Calculated properties

monoclinic HfO2 (space group P21/c), Nb on Hf's site next to S on O's site, charge -1, spin 1, on the O site with 3 Hf at a mean 2.08 Å, about C1 symmetry, nucleus: Nb with 6 O at 2.16 to 2.25 Å and 1 S at 2.34 Å, part of the defect and with the most spin; DD-PBE0 on HSE06 geometries; net spin on the atom (in its Voronoi cell): 1.431 electrons
4H-SiC, Tc dopant on a Si site, 4H polytype, charge +1, spin 1, on the quasi-cubic site of Si, about C3v symmetry, nucleus: C with 3 Si at 1.89 to 1.91 Å and 1 Tc at 1.97 Å, 1.97 Å from the atom with the most spin, mean of 3 alike; r²SCAN on HSE06 geometries; net spin on the atom (in its Voronoi cell): 0.033 electrons